Calculated properties

PBEsol+D3(BJ) run on tetragonal Mg₅Zn₄Al₄(101) surface [#87], thickness t = 3.8 Å finished: electron work function = 3.8 eV
HSE run on γ-Y2Si2O7 [P21/c] finished: calculated widest band gap in the vicinity of the Fermi level = 6.739 eV, calculated HOMO-LUMO gap = 6.739 eV